Formula	Symmetry	Functional	Largest site-resolved magnetic moment [μ_B]	Magnetic polarization J [T]	Absolute value of the spin polarization at E$_F$ [%]	Energy by which FM order is favored over the best competing order [meV per magnetic atom]
Ba$_7$Mn$_{16}$P$_{16}$	P4/mmm, #123	r²SCAN	3.65	0.00	0.0	-447